DFT results

Crystal	Symmetry	Functional	Remark	Mixing enthalpy with respect to P6̄2m Ti₃Mo₃Ge₂Si and P6̄2m Ti₃W₃Ge₂Si [meV/atom]
Ti3MoW2Ge2Si	Amm2	WC	doubtful: it includes the strain energy of another functional's geometry	-1.290